Calculated properties

[HSE] Ag16Sn7MoSe8S15Cl [P1]: theoretical least direct gap = 0.49 eV
[r2SCAN+rVV10] orthorhombic MgNa2Cl4 [Pbam]: density = 2.32 g/cm³, energy above competing phases = 5 meV/atom, cohesive energy = 3.51 eV/atom
[r2SCAN+rVV10] Ti3ON [R3c]: energy of formation = -2.01 eV per atom
[r2SCAN+rVV10] orthorhombic CsPS4 [C2221]: theoretical band gap = 2.78 eV
[r2SCAN+rVV10] tetragonal Al2La8Ba2Sb2O3 [P4/mmm]: shear modulus = 32 GPa, Young's modulus = 81 GPa
[r²SCAN] tetragonal Pd5Co2Fe5 [P4/mmm]: density = 9.73 g/cm³, energy above competing phases = 43 meV/atom, cohesive energy = 4.58 eV/atom, states at Fermi level = 0.51 per eV per atom
[r²SCAN] monoclinic Cd2MgO3 [C2/m]: net moment = 0.00 μB per atom
[r²SCAN] (101) tetragonal ordered ZnSn0.5Si0.5P2 surface [I-4]: surface energy = 0.90 J/m²
[r2SCAN+rVV10] hexagonal TaNaSeS [P63mc]: volume = 18.6 Å³ per atom
[HSE] rhombohedral ScAu3O6 [R-3m]: net moment = 0.00 μB per atom
[HSE] monoclinic Ti6AuO12Cl [C2/c]: theoretical band gap with spin-orbit coupling = 3.04 eV, density = 3.11 g/cm³, energy above competing phases = 57 meV/atom
[GGA-PBEsol] orthorhombic IrZr [Pnma]: resistivity at 300 K = 37.1 μΩ cm
[r2SCAN+rVV10] tetragonal PbCaTe2 [I41/amd], neutral V_Te center: change of the net moment by a vacancy = 0.00 μB
[r²SCAN] BaNi2Al9 [P6/mmm]: net moment = 0.00 μB per atom
[r²SCAN] monoclinic Th7Ge2Si11 [Pm]: shear modulus = 46 GPa, Young's modulus = 122 GPa
[r2SCAN+rVV10] tetragonal Ca11KSb6 [P4/nmm]: shear modulus = 25 GPa, Young's modulus = 61 GPa